Simulation summary

Q: What does HSE06 give for an As atom with a dangling bond and two back bonds to Ga near the boundary between Al2O3 and As-terminated (001) GaAs (0.7 Å into the GaAs from interface 1, the upper As-terminated (001) face of GaAs against Al2O3, total charge +1, reaction: As-H + H in a bond of the channel → bare As + H2) (remark: one path at one site in one model; the bonds that change differ from those named; an end point may not be fully relaxed; the path dips below its start; the reactants have a lower arrangement; not checked against measurements)?
A: The energy of the initial configuration referenced to the lone neutral dangling bond, a free H2 molecule and a hole at the GaAs VBM is -0.09 eV.